Computed values

HSE06 ΔSCF on r²SCAN+rVV10 geometries gives a surface Hf atom (bonded to 6 O, and to O of the adsorbate; 1.6 Å below the adsorbate-free surface's top heavy atom) beside the adsorbed product of the step O-H* + O-Hf(OH)3* → (O)2Hf(OH)2* + H2O (earlier: HfCl4 binds at O-H and loses Cl as HCl, then H2O replaces the grafted group's Cl with OH, releasing HCl (three times)) on hydroxyl-covered monoclinic HfO2(-111) with OH densities of 2.3 nm⁻² (terminal) and 2.3 nm⁻² (bridging) (0.76 nm⁻² coverage) (remark: its lab check passed, but had no case like this; its calibration, in a metal, may not carry over; the product may have lower forms; less sure for a transition metal in a compound) a Hf 4f7/2 core ionization energy (relative to the vacuum level of the surface with no adsorbate, calibrated using one experimental peak) of 21.64 eV.